crystal  space group  case  functional  remark  result
HfSiO4  I41/amd  Ge on Hf's site, charge -1, spin 1/2, about C2v symmetry, nucleus: O with 1 Si at 1.63 Å, 1 Ge at 2.07 Å and 1 Hf at 2.23 Å, 2.07 Å from the atom with the most spin, mean of 2 alike  DD-PBE0 on HSE06 geometries  this charge is never the stable one  isotropic ¹⁷O hyperfine constant A_iso -104 MHz; electron–nuclear dipolar coupling constant T for ¹⁷O (A∥ = A_iso + 2T) -12.8 MHz; site spin magnetisation (Voronoi-cell integration) 0.083 electrons
OH-covered (0001) face of α-Al2O3 bearing 15.3 bridging OH groups per square nanometre  -  ordered monolayer of the aminosilane C15H35NSi (O-H* + R-SiMe2(NMe2) → O-SiMe2R* + HNMe2, R = undecyl), 2.04 molecules per nm², 2 per cell  optB88-vdW on rev-vdW-DF2 geometries  not checked against measurements  grafting energy per molecule from the vapour onto the ungrafted surface (favourable when negative) -1.39 eV
bromine adatom on a free-standing trigonal-prismatic (2H) MoS2 monolayer  -  -  dielectric-dependent range-separated hybrid r²SCAN  -  most stable charge state for EF at midgap 0.00 e; most positive thermodynamically stable charge 1 e; lower end of the range of stable charges -1 e
monoclinic HfO2  -  Hf-site As, net spin 0 μB at charge +1 and 1 μB at charge 0  HISS + one-dimensional multiphonon theory with HSE06 coupling  one charge is never the lowest (negative U); the host also self-traps holes; such values missed their lab check badly, and real capture can be far faster  direct multiphonon-emission cross section for valence-band hole capture at 300 K, q = 0 2e-19 cm²
gas-phase bond fission of RuCl2(NH2) yielding RuCl(NH2) + Cl  -  -  r²SCAN-D4//ωB97X-D3(BJ)  not checked against measurements  bond dissociation energy at 0 K 3.32 eV
Si(111), with one H on each top Si atom  -  etch step (*Si)3SiF + HF(g) + H2O(g) → (*Si)2SiF2 + *SiH + H2O(g) (HF breaking the Si-Si back bond, with H2O as the proton's relay), 1.15 nm² cell  RPBE//r²SCAN+rVV10  not checked against measurements  E_coads of both molecules before reaction (negative if bound) -0.35 eV
gas-phase ion-pair formation e⁻ + ZnMe(OSiMe3) → Zn(OSiMe3)⁺ (rearranged) + CH3⁻ + e⁻  -  -  r²SCAN-D4//ωB97X-D3(BJ)  not checked against measurements  0 K thermochemical threshold energy 9.33 eV
a-Si3N4 surface bearing 4.3 NH2 groups and 4.3 NH groups per nm²  -  reaction N-[C2H6ClSi]* + HfCl4 → N-HfCl3* + [C2H6ClSi]Cl at a full inhibitor layer of dichlorodimethylsilane (bound by SiMe2Cl2 + H* → SiC2H6Cl* + HCl; 2.6 per nm²), 1.16 nm² cell, gas at 10 Pa  transition-state theory on HSE06-D3(BJ)//r²SCAN+rVV10  not checked against measurements; a higher saddle may lie on the way; its edge-sharing tetrahedra may be unusually reactive; one patch of a glass that a learned potential made; the slab has a lower form; with estimated vibrations  log10 of the net rate per site in s⁻¹ at 150 °C, for this reaction in the absence of competing ones -29.9; log10 of the net rate per site in s⁻¹ at 250 °C, for this reaction in the absence of competing ones -24.7; log10 of the net rate per site in s⁻¹ at 350 °C, for this reaction in the absence of competing ones -21.1